Simulation summary

* Cr2O in Pbcn, on the lattice of Cr2N: DFT-HSE06 density of states within about 0.4 eV of the Fermi level 0.596 states/eV per atom
* Ti4GeSe10 in P-3m1: MGGAC density of states within about 0.4 eV of the Fermi level 0.192 states/eV per atom
* Nb2MnPd9 in P4/mmm: DFT-PBEsol density of states within about 0.4 eV of the Fermi level 0.618 states/eV per atom, spin polarisation near the Fermi level 5.33 %, shear modulus (Hill average) 94.40 GPa, Young's modulus (Hill average) 245.7 GPa, elastic constant C11 300.6 GPa, elastic constant C12 162.9 GPa
* PdAuAl2 in P4/mmm: r2SCAN+rVV10 density of states within about 0.4 eV of the Fermi level 0.225 states/eV per atom
* W3VS6Se2 in P3m1: rVV10 density of states within about 0.4 eV of the Fermi level 0.143 states/eV per atom, spin polarisation near the Fermi level -27.67 %, largest spin moment on one atom 0.716 μB
* Ta2TiSiC4 in P3m1, P3m1 order with 30% unlike pairs: DFT-PBEsol density of states within about 0.4 eV of the Fermi level 0.361 states/eV per atom, energy relative to the P3m1 order with 40% unlike pairs -8.707 meV/atom
* FeGaIn in Pmmm, spins alternating (010) planes: DFT-PBEsol density of states within about 0.4 eV of the Fermi level 0.754 states/eV per atom, largest spin moment on one atom 0.761 μB, energy relative to the ferromagnetic start -2.74 meV per Fe atom
* FeRhO4 in I4_1md: DFT (LDA) density of states within about 0.4 eV of the Fermi level 0.590 states/eV per atom, largest spin moment on one atom 1.245 μB
* Cu3AgPb2Te6 in P1, +1.5% uniaxial strain along [001]: DFT-r2SCAN density of states within about 0.4 eV of the Fermi level 0.508 states/eV per atom, energy relative to the unstrained cell 0.899 meV/atom, uniaxial stress, positive in tension 0.579 GPa
* Au9CuAg2 in Cmmm, at 16 GPa: r2SCAN+SOC density of states within about 0.4 eV of the Fermi level 0.254 states/eV per atom
* Au12Pb3Sb in Fmm2: DFT-PBEsol density of states within about 0.4 eV of the Fermi level 0.302 states/eV per atom
* MnFe6Ni7 in P4/mmm: DFT-PBEsol density of states within about 0.4 eV of the Fermi level 0.956 states/eV per atom, spin polarisation near the Fermi level -6.07 %, largest spin moment on one atom 2.486 μB